First-principles data

At the rev-vdW-DF2 level, surface-bound SiCl on the (0001) facet of ruthenium (1.02 nm² surface supercell) (remark: at best metastable in rev-vdW-DF2) shows an adsorbate formation energy, averaged over all adsorbates at 12.8/nm², with respect to SiH₄(g), HCl(g) and H₂(g) of -1.76 eV.

At the r2SCAN+rVV10//rev-vdW-DF2 level, an adlayer of atomic F on Mo(321) (1.11 nm² cell) (remark: may be too high, as it was run without spin) shows an integral formation energy per adsorbate at 0.9 nm⁻², referred to gaseous F₂ of -4.95 eV, an integral formation energy per adsorbate at 3.6 nm⁻², referred to gaseous F₂ of -4.96 eV, an integral formation energy per adsorbate at 5.4 nm⁻², referred to gaseous F₂ of -4.92 eV, an integral formation energy per adsorbate at 7.2 nm⁻², referred to gaseous F₂ of -4.75 eV, an integral formation energy per adsorbate at 10.8 nm⁻², referred to gaseous F₂ of -4.56 eV and an integral formation energy per adsorbate at 16.2 nm⁻², referred to gaseous F₂ of -4.23 eV.

At the optB88-vdW//rev-vdW-DF2 level, an acetylacetonate (acac) adlayer on Ni/Si-terminated NiSi(111) (1.54 nm² cell, acac: acetylacetonate) (remark: not checked against measurements) shows an adsorbate formation energy, averaged over all adsorbates at 0.6/nm², with respect to CH₄(g), H₂O(g) and H₂(g) of 2.87 eV, an adsorbate formation energy, averaged over all adsorbates at 1.3/nm², with respect to CH₄(g), H₂O(g) and H₂(g) of 2.77 eV, an adsorbate formation energy, averaged over all adsorbates at 1.9/nm², with respect to CH₄(g), H₂O(g) and H₂(g) of 2.86 eV and an adsorbate formation energy, averaged over all adsorbates at 2.6/nm², with respect to CH₄(g), H₂O(g) and H₂(g) of 2.93 eV.

At the optB88-vdW//rev-vdW-DF2 level, a layer of CH₃O adsorbed on the silicon-terminated (021) face of C49-TiSi₂ (indexed with a < c < b) (1.36 nm² surface supercell) (remark: not checked against measurements; the surface itself rearranges; may be far too high, as forms that rebuild the surface were set aside) shows an adsorbate formation energy, averaged over all adsorbates at 12.5/nm², with respect to CH₄(g), H₂O(g) and H₂(g) of 0.38 eV.